DFT-r2SCAN run on monoclinic W3I7 in C2/c, (10-1)-oriented surface finished: surface energy γ = 0.1 J m-2
DFT-r2SCAN run on orthorhombic CdIn2GeN4 in Pmn21, (120)-oriented surface finished: surface energy γ = 1.5 J m-2
the study of doping limits (r2SCAN, against HSE06's band edges) run on ilmenite-type ZnTiO3 in R-3 finished: n-type Fermi-level pinning position below the conduction band edge = 0.74 eV, E_F − E_V at the p-type doping limit = 2.01 eV, lower of the n-type and p-type doping limits = 0.74 eV
DFT-HSE06 run on orthorhombic SrAl2SiO3N2 in P212121 finished: calculated minimum vertical gap between the valence and conduction bands = 4.44 eV, calculated electronic band gap E_g with SOC included = 4.44 eV
DFT-r2SCAN run on orthorhombic Y2Zn3 in Immm, (101)-oriented surface finished: surface energy γ = 1.3 J m-2
DFT-r2SCAN run on orthorhombic YCu4Ga in Cmmm finished: E_f = -0.3 eV/atom
DFT-r2SCAN run on tetragonal La3Cr2N6 in I4/mmm finished: mean atomic volume = 13 Å³ per atom
r2SCANh run on inverse spinel NiFe2O4 in Imma finished: calculated energy band gap = 2.0 eV